Simulation summary

| crystal | symmetry | method | remark | bulk-to-shear modulus ratio | longitudinal sound velocity [km s⁻¹] | shear-wave speed cs [km s⁻¹] | Debye velocity [km s⁻¹] | θ_Debye [K] | minimal lattice thermal conductivity (k_min) [W/(m K)] |
|---|---|---|---|---|---|---|---|---|---|
| Pt₅AgZn₄ | P4/mmm | DFT (r2SCAN) | metallic, and in good metals electrons carry most of the heat | 3.01 | 4.23 | 2.03 | 2.28 | 278 | 0.77 |
| Ba₂RhZnN | P4/mmm | r2SCAN+rVV10 | metallic, and in good metals electrons carry most of the heat | 2.11 | 4.04 | 2.18 | 2.43 | 248 | 0.55 |